Computed values

Task: estimate the r2SCAN+SOC + Boltzmann transport with a constant mean free path result for BaPd2P4 (space group I4/mmm) (r2SCAN structure) (remark: the same calculation in r2SCAN missed its lab check).
Answer: ordinary weak-field Hall coefficient at 295 K (negative if electron-like) (field along a) 11.9 ×10⁻¹⁰ m³/C, ordinary weak-field Hall coefficient at 295 K (negative if electron-like) (field along c) 18.6 ×10⁻¹⁰ m³/C and ordinary weak-field Hall coefficient at 295 K (negative if electron-like) (averaged over directions) 14.1 ×10⁻¹⁰ m³/C

Q: What does PBEsol + Boltzmann transport with a constant mean free path give for Nb3Bi (space group Pm-3n) (r2SCAN structure) (remark: the same calculation in r2SCAN missed its lab check; the mean Hall coefficient's sign depends on the scattering that is assumed)?
A: The ordinary weak-field Hall coefficient at 295 K (negative if electron-like) is 4.40 ×10⁻¹⁰ m³/C.

Q: What does LAK + Boltzmann transport with a constant relaxation time give for TlPd5As (space group P4/mmm, no. 123) (after r2SCAN structural relaxation) (remark: the same calculation in r2SCAN missed its lab check on Hall coefficients for a constant mean free path; a component's sign depends on the scattering that is assumed)?
A: The ordinary weak-field Hall coefficient at 295 K (negative if electron-like) (field along a) is 3.84 ×10⁻¹⁰ m³/C, the ordinary weak-field Hall coefficient at 295 K (negative if electron-like) (field along c) is 4.92 ×10⁻¹⁰ m³/C and the ordinary weak-field Hall coefficient at 295 K (negative if electron-like) (averaged over directions) is 4.20 ×10⁻¹⁰ m³/C.

Q: What does r2SCAN + Boltzmann transport with a constant relaxation time give for Heusler Pd2LiGe (after r2SCAN structural relaxation) (remark: this method missed its lab check on Hall coefficients for a constant mean free path; the lattice has imaginary phonons at 295 K in one or more functionals)?
A: The ordinary weak-field Hall coefficient at 295 K (negative if electron-like) is 0.313 ×10⁻¹⁰ m³/C.